compound; space group; case; functional; remark; result
IrAl; Pm-3m, No. 221; Ni substituting for Al at the (110) antiphase boundary, 1/2[1-11] shift, after a sideways translation away from the ideal geometry; DFT-r2SCAN; -; "QTAIM charge of Ni in the site adjacent to the fault plane 0.24 e; dNN(Ni), site closest to fault plane 2.536 angstrom; Bader charge on Ni in the bulk-like region far from the fault 0.31 e; nearest-neighbor distance of Ni far from the fault 2.602 angstrom; V_rel (far from the fault) -2.2 Å³"
HfAg; P4/nmm; r2SCAN structure; PBEsol + Boltzmann transport with a constant mean free path; not checked against measurements; "transverse Lorentz-force magnetoresistance Δρ/ρ (mean over three axes, B × MFP = 100 T nm) 0.53 %; transverse Lorentz-force magnetoresistance Δρ/ρ (mean over three axes, B × MFP = 1000 T nm) 22 %; three-axis-averaged longitudinal orbital magnetoresistance at Bλ = 100 T·nm 0.32 %; three-axis-averaged longitudinal orbital magnetoresistance at Bλ = 1000 T·nm 12 %"
adsorbed layer of Cl atoms on Mo(111); -; surface cell area 1.2 nm²; rev-vdW-DF2; -; "work function Φ at 6.7 nm⁻² 5.09 eV; average QTAIM (Bader) charge per adsorbate at 6.7 nm⁻² -0.58 e; work function Φ at 7.5 nm⁻² 5.42 eV; average QTAIM (Bader) charge per adsorbate at 7.5 nm⁻² -0.55 e; work function Φ at 9.2 nm⁻² 5.65 eV; average QTAIM (Bader) charge per adsorbate at 9.2 nm⁻² -0.52 e"
GaAs; F-43m, No. 216; intrinsic stacking fault (ISF) on (111), εzz = −3% (z ∥ plane normal), enthalpy at the corresponding fixed σzz, repeat distance 44 Å; HSE06 on r²SCAN geometries; not checked against measurements; calculated Eg without the fault 1.356 eV
HfO2 (amorphous) contacted on both sides by Ti3AlC(001); -; "O atom (bonded to 3 Hf at 2.06 to 2.07 Å; 2.4 Å from the defect's centre; 3.9 Å into the amorphous HfO2 from the electrode's outer plane) at an O vacancy (1.8 Å into the amorphous HfO2 from the electrode's outer plane) in a stack"; PBEsol ΔSCF on r²SCAN geometries; "atoms' shifts narrowly missed their lab check; one small model of the interface; the stack's own moments are left out; the oxide's binding energies are probably too high"; EB(O 1s) relative to EF, calibrated to one measured peak 530.98 eV
monoclinic (P21/c) Hf0.5Zr0.5O2; -; clamped to the polar phase's (001) plane at -2% biaxial strain, in its own lowest orientation, one quasi-random Hf16Zr16O64 cell; r²SCAN+rVV10; -; "mean Bader charge on Hf atoms 2.71 e; mean Bader charge on Zr atoms 2.68 e; mean Bader charge on O atoms -1.35 e"
O-site F dopant in a-InGaZnO4 (3 K/ps quench); -; on the oxygen site formerly bound to gallium at 1.85 Å, zinc at 1.97 and 2.14 Å and indium at 2.21 Å; DD-PBE0; "a learned potential made the glass; not checked against measurements; one site in one model; includes a lasting rearrangement of the glass"; (+/-) charge transition level below the CBM -0.46 eV
aqueous cleavage of the Si-O bond of Si(CH3)2-O in the ring Si(CH3)2O(SiH2O)2 (a cluster model of a low-k organosilicate) by F⁻; -; 3 added explicit waters, c(etchant) = 1 mol/L, along the associative path; PBE0-D3(BJ)/SMD//B3LYP-D4; this method missed its lab check; "free energy of the pre-reaction complex with respect to the isolated reactants at 25 °C 37.6 kJ/mol; ΔG_TS1 relative to the sum of the isolated reactants (Si–F bond making, T = 25 °C) 69.7 kJ/mol; free energy ΔG of the reaction intermediate referenced to infinitely separated reactants (adduct, 25 °C) 63.7 kJ/mol; Gibbs free energy of TS2 (Si–O bond cleavage) relative to the separated reactants at 25 °C 71.1 kJ/mol; Gibbs energy ΔG of the post-reactive complex relative to the reactants at infinite separation (25 °C) 34.0 kJ/mol"
bare tungsten(110); -; thiophene adsorbed, 1.13 nm² supercell; optB88-vdW//r²SCAN+rVV10; not checked against measurements; adsorption energy of the intact molecule, negative when bound -2.54 eV
single Cu adatom on α-cristobalite SiO2(101) with 4.9 single silanols per nm²; -; before reaction with the surface; DFT-PBEsol; the same calculation in r2SCAN+rVV10 missed its lab check; E_bind vs. free atom (> 0 if bound) 0.60 eV
monoclinic (P21/c) ZrO2 with Mg on 3.12% of the cation sites and compensating vacancies on 1.56% of the O sites; -; clamped to the polar phase's (001) plane at -2% biaxial strain, in its own lowest orientation, one quasi-random Zr31MgO63 cell; DFT (LDA); not checked against measurements; "shortest edge length of the pseudo-cubic unit cell 4.914 angstrom; length of the middle pseudocubic axis 5.099 angstrom; longest pseudocubic axis 5.332 angstrom"
gaseous WF2(OH); -; name: difluoro(hydroxo)tungsten; ωB97M-V//ωB97X-D3(BJ); a ground state's spin is unsure; energy change of the anion on relaxation from the neutral geometry -0.06 eV
the fcc Cu(111) / hcp Ru(0001) junction; -; the lowest in energy of 3 small samples, listed from the bottom up, matched at 13:12 surface cells, strained by up to 1.4%, each crystal's close-packed rows turned from the last one's by 16°, with about 50% of the atoms exchanged at random between the two interfacial planes; PBEsol + Landauer transport; "the same calculation in r2SCAN missed its lab check on sharp joins of pure metals; the mixing is imposed, and needn't be stable"; "specific resistance 0.975 fΩ m²; average reflection probability R for electrons incident from the lower Cu side 47.5 %; electron reflection coefficient R (mean), top Ru side incidence 66.1 %; areal Landauer conductance 0.5824 ×10¹⁵ S/m²"
perovskite cell of 8 CaTiO3 units with 2 of its titanium atoms replaced by hafnium; -; one special quasirandom structure, stress-free; DFT (LDA); not checked against measurements; energy of formation from the perovskites, 0.75 CaTiO3 + 0.25 CaHfO3 60.3 meV per formula unit
the reaction acac* + CH3CH2OH* → Hacac* + CH3CH2O* on Ni(111); -; Hacac: acetylacetone (enol), acac: acetylacetonate; harmonic transition-state theory on r²SCAN+rVV10//rev-vdW-DF2; "the same calculation in rev-vdW-DF2 missed its lab check on barriers; a lower minimum lies just before the saddle"; "log10 k_fwd (s⁻¹ per site, unit coverages) at 200 °C 12.9; log10 k_fwd (s⁻¹ per site, unit coverages) at 300 °C 12.8; log10 k_fwd (s⁻¹ per site, unit coverages) at 400 °C 12.7"
gaseous SiPh(OMe)2⁻; -; singlet, anion of: dimethoxo(phenyl)silicon; ωB97X-D3(BJ); -; "net Hirshfeld charge on the Si atom 0.00 e; Hirshfeld charge on the phenyl ligand -0.39 e; Hirshfeld charge summed over the atoms of a single methoxo ligand -0.31 e"